First-principles data

| Crystal | Space group | Functional | Result |
|---|---|---|---|
| Cs2B2S3O13 | P2_1/c, #14 | r²SCAN | mean atoms-in-molecules (AIM) basin volume for Cs 38.1 Å3; mean atoms-in-molecules (AIM) basin volume for B 1.2 Å3; mean atoms-in-molecules (AIM) basin volume for S 3.6 Å3; mean atoms-in-molecules (AIM) basin volume for O 16.0 Å3 |
| SmPdP | P63/mmc | r²SCAN | mean atoms-in-molecules (AIM) basin volume for Sm 17.7 Å3; mean atoms-in-molecules (AIM) basin volume for Pd 20.0 Å3; mean atoms-in-molecules (AIM) basin volume for P 21.1 Å3 |
| TeSe2 | C2, #5 | r2SCAN+rVV10 | mean atoms-in-molecules (AIM) basin volume for Te 31.4 Å3; mean atoms-in-molecules (AIM) basin volume for Se 27.5 Å3 |
| C10H14CdN8O2 | P-1 | r2SCAN+rVV10 | mean atoms-in-molecules (AIM) basin volume for Cd 14.3 Å3; mean atoms-in-molecules (AIM) basin volume for C 7.9 Å3; mean atoms-in-molecules (AIM) basin volume for O 16.8 Å3; mean atoms-in-molecules (AIM) basin volume for N 16.9 Å3; mean atoms-in-molecules (AIM) basin volume for H 6.2 Å3 |